| formula | space group | case | method | remark | result |
|---|---|---|---|---|---|
| Ga2AlSb3 | Imm2 | (010) surface, 19.5 Å film | r2SCAN meta-GGA | - | EA 4.1 eV |
| ZnSiSb2 | R3m | (11-20) surface, 10.7 Å film | DFT (PBEsol) | - | work function Φ 4.6 eV |
| delta-NW | #187 | (11-20) surface, t_film = 10.0 Å | DFT (PBEsol) | - | density of states within about 0.2 eV of the Fermi energy 0.471 states/eV per atom |
| spinel CdIn2O4 | Fd-3m | neutral In-on-Cd antisite, 28-atom cell, from the pure elements | DFT (PBE) | doubtful: it includes the strain energy of another functional's geometry | E_f -0.2 eV |
| triclinic Mg2Pb2SSe3 | #1 | neutral Se antisite on the S site (Se(S)) (next to 2 Mg and 4 Pb), simulation box of 32 atoms | r2SCAN meta-GGA | - | average nearest-neighbor outward relaxation at the defect site 0.037 Å; largest host-atom relaxation distance 0.111 Å |
| orthorhombic InN3Sc2 | #71 | - | DFT (PBEsol) | - | average volume per atom 12 Å³/atom |
| rhombohedral ordered Zr0.5Ti0.5C | #166 | (11-20) surface, t_film = 9.6 Å | r2SCAN meta-GGA | - | density of states within about 0.2 eV of the Fermi energy 0.258 states/eV per atom |
| Li2TaNbO6 | R-3 | (11-20) surface, 7.8 Å film | DFT (PBE) | - | valence band maximum below the vacuum level 6.9 eV |